DFT-PBEsol run on Rh₂Ru₄MoTa (P4/mmm) finished: E_f = -0.22 eV/atom